Calculated properties

1. ScTaZn4 (space group P63mc): PET-OMAD-S (machine-learned potential) C44 58.08 GPa, Poisson's ratio νH in the Hill approximation 0.282, longitudinal sound velocity vl (polycrystalline) 4.720 km s⁻¹, vt (polycrystal) 2.602 km s⁻¹, Debye temperature from elastic wave velocities 349.2 K
2. intermetallic AgZn₅ (space group P6̄2m, No. 189): DFT-PBEsol C44 58.62 GPa, Poisson's ratio νH in the Hill approximation 0.284, longitudinal sound velocity vl (polycrystalline) 4.523 km s⁻¹, vt (polycrystal) 2.483 km s⁻¹, Debye temperature from elastic wave velocities 339.8 K
3. Ta3Al (space group P4/mmm): MACE-MPA-0 (machine-learned potential) C44 83.00 GPa, Poisson's ratio νH in the Hill approximation 0.343, longitudinal sound velocity vl (polycrystalline) 4.437 km s⁻¹, vt (polycrystal) 2.167 km s⁻¹, Debye temperature from elastic wave velocities 279.7 K
4. LaMnTiGe₂ (lanthanum manganese titanium germanide) (space group I4̄m2, No. 119): MACE-MPA-0 (machine-learned potential) C44 57.73 GPa, Poisson's ratio νH in the Hill approximation 0.260, longitudinal sound velocity vl (polycrystalline) 4.800 km s⁻¹, vt (polycrystal) 2.732 km s⁻¹, Debye temperature from elastic wave velocities 334.0 K
5. intermetallic CoIr₂Pd₃ (space group R32, No. 155): SevenNet-0 (machine-learned potential) C44 45.31 GPa, Poisson's ratio νH in the Hill approximation 0.383, longitudinal sound velocity vl (polycrystalline) 4.416 km s⁻¹, vt (polycrystal) 1.921 km s⁻¹, Debye temperature from elastic wave velocities 266.2 K
6. CsRbReO₄ (cesium rubidium rhenium oxide) (space group I4̄, No. 82): DFT-PBEsol C44 1.75 GPa, Poisson's ratio νH in the Hill approximation 0.417
7. Y₄BiS₃ (yttrium bismuth sulfide) (space group I4/mmm, No. 139): PET-OMat-S (machine-learned potential) C44 19.12 GPa, Poisson's ratio νH in the Hill approximation 0.301, longitudinal sound velocity vl (polycrystalline) 4.672 km s⁻¹, vt (polycrystal) 2.494 km s⁻¹, Debye temperature from elastic wave velocities 287.5 K
8. Hf2VPt (space group P4/mmm): PET-OMAD-S (machine-learned potential) C44 78.63 GPa, Poisson's ratio νH in the Hill approximation 0.329, longitudinal sound velocity vl (polycrystalline) 4.032 km s⁻¹, vt (polycrystal) 2.037 km s⁻¹, Debye temperature from elastic wave velocities 262.5 K
9. Mg2Hg3S5 (space group I-4m2): PET-OMAD-S (machine-learned potential) C44 23.78 GPa, Poisson's ratio νH in the Hill approximation 0.374, longitudinal sound velocity vl (polycrystalline) 3.737 km s⁻¹, vt (polycrystal) 1.675 km s⁻¹, Debye temperature from elastic wave velocities 194.7 K
10. ScAuTe₂ (scandium gold telluride) (space group R3̄m, No. 166), on the lattice of ScInTe2: DFT-PBEsol C44 -157.2 GPa
11. Pb₃CdS₃Se (space group R3m, No. 160): SevenNet-l3i5 (machine-learned potential) C44 27.17 GPa, Poisson's ratio νH in the Hill approximation 0.344, longitudinal sound velocity vl (polycrystalline) 3.336 km s⁻¹, vt (polycrystal) 1.625 km s⁻¹, Debye temperature from elastic wave velocities 183.3 K
12. MoZrCN (space group P3m1, No. 156): PET-OMat-S (machine-learned potential) C44 79.80 GPa, Poisson's ratio νH in the Hill approximation 0.300, longitudinal sound velocity vl (polycrystalline) 7.404 km s⁻¹, vt (polycrystal) 3.956 km s⁻¹, Debye temperature from elastic wave velocities 580.7 K
13. Al₇P₄Sb₃ (space group R3m, No. 160): MACE-MPA-0 (machine-learned potential) C44 29.03 GPa, Poisson's ratio νH in the Hill approximation 0.314, estimated Vickers hardness (empirical correlation) 4.705 GPa, longitudinal sound velocity vl (polycrystalline) 5.873 km s⁻¹, vt (polycrystal) 3.058 km s⁻¹, Debye temperature from elastic wave velocities 352.5 K
14. intermetallic Ti₂FeCu (space group P4/mmm, No. 123): MACE-MPA-0 (machine-learned potential) C44 51.64 GPa, Poisson's ratio νH in the Hill approximation 0.350, longitudinal sound velocity vl (polycrystalline) 5.348 km s⁻¹, vt (polycrystal) 2.568 km s⁻¹, Debye temperature from elastic wave velocities 359.9 K
15. intermetallic Pd₃Al (space group Pm3̄m, No. 221), on the lattice of Pd3Sn: BEEF-vdW C44 46.60 GPa, Poisson's ratio νH in the Hill approximation 0.335, longitudinal sound velocity vl (polycrystalline) 3.810 km s⁻¹, vt (polycrystal) 1.898 km s⁻¹, Debye temperature from elastic wave velocities 247.2 K
16. intermetallic Cu₈Ga (space group I4/mmm, No. 139): PET-OMat-S (machine-learned potential) C44 68.49 GPa, Poisson's ratio νH in the Hill approximation 0.348, longitudinal sound velocity vl (polycrystalline) 4.707 km s⁻¹, vt (polycrystal) 2.270 km s⁻¹, Debye temperature from elastic wave velocities 330.5 K